Computed values

Pb2HfSnO6 [Pmm2] by DFT-r2SCAN (remark: doubtful: it includes the strain energy of another functional's geometry) → ΔHf -2.3 eV/atom
orthorhombic Ti₂WHfO₈ [Pmmm, orthorhombic] by DFT-PBEsol → ΔHf -2.9 eV/atom
Hf2ZrSi3N8 [P1] by DFT-PBEsol → ΔHf -1.2 eV/atom
orthorhombic Ti₄CN₃ [Cmmm, orthorhombic] by DFT-PBE → ΔHf -1.6 eV/atom